At the rSCAN level, orthorhombic Ta2Cr3NbC6 in Pmmm (remark: doubtful: it includes the strain energy of another functional's geometry) shows an energy of mixing from Ta5NbC6 and Cr5NbC6 in the Pmmm structure of 52.65 meV/atom.